DFT results

## AcCuTeO₆ (No. 149), (11-20) surface, t_film = 10.4 Å
PBEsol results
surface energy per unit area: 1.09 J/m2

## IrCo₂Ni (No. 187), (11-20) surface, t_film = 3.9 Å
PBEsol results
surface energy per unit area: 2.89 J/m2